Calculated properties

Calculations on Cl on C's site next to interstitial H in 4H-SiC (P63mc) (on the hexagonal site of C, net spin 0 μB at charge 0 and 1 μB at charge -1) with HSE06 + one-dimensional multiphonon theory (remark: a lower electronic state was found; the carrier changes its orbital on the way; depends on the cell's size; such values missed their lab check badly, and real capture can be far faster) yield an electron-capture cross section of the 0 charge state at 300 K, direct multiphonon process of 1.4e-16 cm², an electron-capture cross section of the 0 charge state at 150 K, direct multiphonon process of 8.2e-17 cm², an electron-capture cross section of the 0 charge state at 450 K, direct multiphonon process of 2.1e-16 cm², an electron capture coefficient C_n at 300 K by direct multiphonon capture, initial charge state 0 of 2.8e-09 cm³/s and an E_a of the electron capture cross section around 300 K, defect initially in charge state 0 of 0.03 eV. With DD-r²SCAN + one-dimensional multiphonon theory with HSE06 coupling, we obtain for C_{O}–Si_{Hf} in monoclinic HfO2 (P21/c, #14) (on the O site with 4 Hf neighbours at a mean 2.20 Å, net spin 1 μB at charge +1 and 0 μB at charge 0) (remark: it has rearranged away from the named sites; one charge is never the lowest (negative U); other routes probably dominate; such values missed their lab check badly, and real capture can be far faster) an electron-capture cross section of the +1 charge state at 300 K, direct multiphonon process of 2.7e-19 cm².